Simulation summary

## V₂ZrCeO₆ (R3)
r2SCAN+U shifted to the HSE06 gap results
linear absorption coefficient (direct transitions, 589 nm): 5.2 per μm

## I41md NbAs(001) on P63/mmc SrIn2P2(0001)
r2SCAN+rVV10 results
remark: this method failed a lab check: work of separation
interface separation energy: 1.48 J/m2